Computed values

With rev-vdW-DF2, we obtain for the reaction Ru(PhEt)(chd)* → Ru(cyclo[C(CHCH3)CHCHCHCHCH])(chd)* + H* on Ru(0001) precovered with 7.5 O per nm² (1.59 nm² cell, PhEt: ethylbenzene, chd: 1,3-cyclohexadiene) a carbon-hydrogen distance in the activated complex (bond being broken) of 1.49 Å, an abs(ν<sub>imag</sub>) at the TS, rigid slab of 851 cm⁻¹, a net Bader charge of the adsorbate at the transition state of 0.14 e and a ZPE correction to E<sub>a</sub>,fwd of -0.11 eV.

Calculations on the decomposition of surface-bound CH<sub>3</sub>CH<sub>2</sub>CH<sub>2</sub>CH<sub>2</sub> to surface-bound CH<sub>3</sub>CH<sub>2</sub>CHCH<sub>2</sub> and hydrogen adatom on Mo(110) with rev-vdW-DF2 yield a carbon-hydrogen distance in the activated complex (bond being broken) of 1.62 Å, an abs(ν<sub>imag</sub>) at the TS, rigid slab of 873 cm⁻¹, a net Bader charge of the adsorbate at the transition state of -0.66 e and a ZPE correction to E<sub>a</sub>,fwd of -0.14 eV.